Calculated properties

crystal & symmetry & system & method & result \\
\hline
β-Ga2O3 & C2/m & Fe on Ga's site next to Li on Ga's site, charge -2, spin 5/2, on the Ga site with 6 O at a mean 2.00 Å and the Ga site with 6 O at a mean 2.00 Å, about C1 symmetry, nucleus: Ga with 4 O at 1.79 to 1.88 Å, 3.23 Å from the atom with the most spin & r²SCAN on HSE06 geometries & ⁶⁹Ga quadrupolar coupling constant C$_Q$ -22.0 MHz; net spin within the atom's Voronoi cell 0.014 electrons \\
α-GaN & - & complex formed by S on the N site and Fe on the Ga site, charge +1, spin 5/2, about C3v symmetry, nucleus: Ga with 4 N at 1.94 to 1.98 Å, 4.77 Å from the atom with the most spin & HSE06 & ⁶⁹Ga quadrupolar coupling constant C$_Q$ 8.63 MHz; η$_Q$ 0.00; net spin within the atom's Voronoi cell 0.004 electrons; net s-electron spin within the atom's projector augmented-wave sphere 0.001 electrons; atomic p spin population ρ$_p$ (PAW sphere) 0.004 electrons; N$_d$↑ − N$_d$↓ in the atom's PAW sphere 0.001 electrons \\